Computed values

| compound | symmetry | method | formation energy per atom [eV atom⁻¹] |
|---|---|---|---|
| Ca3Cu8Sn4 | P63mc | r²SCAN | -0.31 |
| Ga5 Mn2 Ti1 | I4/mmm, no. 139 | r²SCAN | -0.31 |
| Au2 Ga2 Sc1 Sr1 | P$\bar{3}$m1, no. 164 | r²SCAN | -0.81 |
| Ga3 Mg1 Pt3 | R$\bar{3}$, no. 148 | r²SCAN | -0.71 |